Q: What does r2SCAN give for an O atom (bonded to 1 In, 1 Ga and 2 Zn; 3.00 Å from the defect) at interstitial H (charge -1; as a hydroxyl; nearest metals Zn at 2.4 Å, Zn at 2.6 Å, In at 2.8 Å, Zn at 3.2 Å and In at 3.3 Å) in reduced-density amorphous InGaZnO4 (ρ = 5.53 g cm⁻³) (remark: such values missed their lab check; a learned potential made the glass; metals trap two of the electrons, and in HSE06 such forms are almost never as stable as charge +1)?
A: The ¹⁷O NMR quadrupolar coupling parameter C_Q is 2.43 MHz and the asymmetry parameter of the nuclear quadrupole interaction is 0.77.